* interstitial C near the interface of SiO2 on 4H-SiC(1-100), 1.0 Å into the amorphous SiO2 from interface 2, bonded to 1 C + 3 Si at charge +2, bonded to 1 C + 2 Si at charge -2: HSE06 (remark: one site in one model; one charge is only metastable; includes a wider rearrangement of the stack; the defect moves or rebonds away from this site; not converged with the cell's size; this method missed its lab check; includes rebonding) vertical (-1 → 0) level relative to the valence band maximum of 4H-SiC 1.93 eV, relaxation energy after the vertical transition from charge -1 to 0 2.04 eV, ΔQ = (Σ m_i ΔR_i²)^½ between charge states 0 and -1 12.4 amu^½ Å